First-principles data

DFT (r2SCAN) run on Ta4N3 (I4/mmm), Mo on Ta's site, vacancy-ordered rock-salt structure, the lowest of the inequivalent sites (remark: not checked against measurements; the ideal crystal is unstable in this method) finished: heat of solution of molybdenum (references: bulk Mo and bulk Ta) = 1.13 eV
DFT (r2SCAN) run on TiSi2 (Cmcm), Be on Ti's site (remark: not checked against measurements) finished: heat of solution of beryllium (references: bulk Be and bulk Ti) = 4.04 eV
DFT (r2SCAN) run on TiN (Fm-3m), Ir on N's site, rich limits set by the pure elements or spontaneous vacancies, ignoring other compounds (remark: not checked against measurements) finished: solution energy of Ir under Ti-rich conditions, relative to bulk Ir = 4.83 eV, solution energy of Ir under N-rich conditions, relative to bulk Ir = 7.04 eV
r2SCAN+rVV10 on r2SCAN geometries run on extra Ir atom in organosilicate glass (SiCOH) whose bridges are one-quarter CH₂, charge state q = +1, electron chemical potential at midgap, average over the cells' most stable sites (remark: not checked against measurements; the glass is a bond-switching model) finished: heat of solution relative to bulk Ir = 4.35 eV, E_sol vs. isolated Ir atom = -3.23 eV
optB86b-vdW on r2SCAN geometries run on ScAl (Pm-3m), Ge on Sc's site (remark: not checked against measurements) finished: heat of solution of germanium (references: bulk Ge and bulk Sc) = 1.31 eV
optB86b-vdW on r2SCAN geometries run on hexagonal hafnium diboride (P6/mmm, hexagonal), point defect Sn_{B} (remark: not checked against measurements; may not be converged with the cell's size) finished: heat of solution of tin (references: bulk Sn and bulk B) = 7.93 eV
DFT (r2SCAN) run on tetragonal Al₃Ru₂ (I4/mmm, tetragonal), point defect In_{Ru} (remark: not checked against measurements) finished: heat of solution of indium (references: bulk In and bulk Ru) = 2.49 eV
PBEsol on r2SCAN geometries run on orthorhombic titanium monosilicide (Pnma, orthorhombic), point defect Bi_{Ti} (remark: not checked against measurements) finished: heat of solution of bismuth (references: bulk Bi and bulk Ti) = 5.62 eV
PBEsol on r2SCAN geometries run on cubic ruthenium monosilicide (Pm3̄m, cubic), point defect Be_{Ru} (remark: not checked against measurements) finished: heat of solution of beryllium (references: bulk Be and bulk Ru) = 2.76 eV
PBEsol on r2SCAN geometries run on orthorhombic iridium monosilicide (Pnma, orthorhombic), point defect Sn_{Si} (remark: not checked against measurements) finished: heat of solution of tin (references: bulk Sn and bulk Si) = 1.51 eV
PBEsol on r2SCAN geometries run on one extra Y atom in carbon-doped silicon oxide (SiCOH) with a 1:3 methyl-to-Si ratio, q = 0, average of the lowest-energy sites of the cells (remark: not checked against measurements; the glass is a bond-switching model) finished: heat of solution relative to bulk Y = 0.68 eV, E_sol vs. isolated Y atom = -3.93 eV
PBEsol on rescaled r2SCAN geometries run on tetragonal Ti₂CN (I4₁/amd, tetragonal), point defect Clᵢ, most stable configuration, Cl chemical potential from HCl (reactant) and H₂ (product) (remark: not checked against measurements; the lowest interstitial has a host atom off its site, which may take a high barrier to reach; in the undisturbed crystal it would dissolve less, bind to vacancies much more strongly and perhaps move faster; the small cell strains the interstitial, raising its energy) finished: solution energy without ZPE correction = 6.93 eV, energy of dissolution (r2SCAN ZPVE included) = 6.95 eV
PBEsol on r2SCAN geometries run on interstitial Ge in Si-rich a-SiN:H (13 at.% H), q = 0, average of the lowest-energy sites of the cells (remark: not checked against measurements; the glass is a bond-switching model) finished: heat of solution relative to bulk Ge = 0.83 eV, E_sol vs. isolated Ge atom = -3.32 eV
RPBE on r2SCAN geometries run on orthorhombic dinickel silicide (Pnma, orthorhombic), point defect Na_{Si}, chemical potentials bounded by the elemental phases or spontaneous vacancy formation, competing compounds not considered (remark: not checked against measurements) finished: solution energy of Na under Ni-rich conditions, relative to bulk Na = 1.40 eV, solution energy of Na under Si-rich conditions, relative to bulk Na = 2.94 eV
PBEsol on rescaled r2SCAN geometries run on hexagonal rhenium (P6₃/mmc, hexagonal), point defect Oᵢ, most favorable site, O 4-fold coordinated to Re, μ_O referenced to H₂O consumed and H₂ formed (remark: the same calculation in r2SCAN missed its lab check on heats of solution) finished: solution energy without ZPE correction = 2.73 eV, energy of dissolution (r2SCAN ZPVE included) = 2.56 eV
r2SCAN+rVV10 on rescaled r2SCAN geometries run on hexagonal vanadium aluminium carbide (P6₃/mmc, hexagonal), bound N–vacancy pair, with the vacancy on the V site,, N coordinated by 3 Al and 2 V, vacancy formation energy included, N from NH₃ releasing H₂, removed V referenced to elemental V (remark: not checked against measurements) finished: solution energy without ZPE correction = 3.84 eV, energy of dissolution (r2SCAN ZPVE included) = 3.43 eV